Computed values

ordered Si0.5Ge0.5 in No. 51, (100) surface, 4.0 Å film, hydrogen-capped
functional: DFT-PBE
slab thickness between the outermost non-H nuclei: 1.942 Å
shortest distance between non-H atoms: 2.350 Å